* VCo2Pt8 (C2/m): r2SCAN vanadium 3d occupation number per atom 3.7, mean energy of the filled vanadium 3d states measured from the Fermi level -2.38 eV, cobalt 3d occupation number per atom 7.6, mean energy of the filled cobalt 3d states measured from the Fermi level -2.64 eV, platinum 5d occupation number per atom 9.0, mean energy of the filled platinum 5d states measured from the Fermi level -3.73 eV
* (N2H6)(AsF3)F2 (Ama2): r²SCAN + spin-orbit coupling SOC-induced valence-band spin splitting 0.00 meV, spin splitting ΔCB 0.00 meV, SOC-induced spin-splitting parameter α (conduction band) 0.13 eV Å